Task: estimate the r2SCAN+rVV10 result for La₃BiTe₂ [Cmmm].
Answer: K0 58 GPa

Q: What does HSE06+D3 give for Y₂SeS₂ [Immm]?
A: The calculated electronic band gap is 2.58 eV.

Task: estimate the HSE06+D3 result for hexagonal Ge₂Sb₂Te₅ [P3̄m1].
Answer: V/N 29.3 Å^3/atom

Q: What does HSE give for BaSr₂(PO₄)₂ [R3m]?
A: The calculated minimum vertical gap between the valence and conduction bands is 7.45 eV and the calculated band gap including spin-orbit coupling is 7.30 eV.

Task: estimate the r²SCAN result for the (001) surface of Sc4ZrN5 [I4/m].
Answer: work function Φ 2.35 eV

Task: estimate the r²SCAN result for SrLaCd [I4/mmm].
Answer: density 4.97 g cm⁻³, formation energy with respect to competing phases 67 meV/atom, cohesive energy 2.45 eV atom⁻¹ and density of states at the Fermi level 0.90 per eV per atom

Experimentally, Sc2SiO5 (monoclinic C2/c) has a thermal conductivity of 7.5 W/(m K) (single crystal, 303 K, undoped).
Q: What does r²SCAN give for Sc2SiO5 [C2/c] (temperature: 300)?
A: The phonon thermal conductivity κph in the direction where it is highest, from the Boltzmann equation with r2SCAN at 300 K is 12.83 W m⁻¹ K⁻¹, the isotope-pure κph at T = 300 K, averaged over directions (BTE, r2SCAN) is 11.65 W m⁻¹ K⁻¹, the Γ_4ph/Γ_total of heat-carrying phonons at 300 K (r2SCAN, BTE) is 2.9 %, the phonon mean free path at 50% cumulative lattice thermal conductivity at 300 K (BTE, r2SCAN) is 84.0 nm, the aa component of the lattice thermal conductivity tensor at 300 K (BTE with r2SCAN force constants) is 11.32 W m⁻¹ K⁻¹ and the κph(300 K) parallel to b from the Peierls–Boltzmann equation at the r²SCAN level is 11.24 W m⁻¹ K⁻¹.

Task: estimate the r²SCAN result for Ni₅Cu₆ [C2/m].
Answer: V/N 10.9 Å^3/atom